In2BP3 (space group I-4m2), ε_biax = -2.4% in the (001) plane | AM05 | volume 19.6 Å³ per atom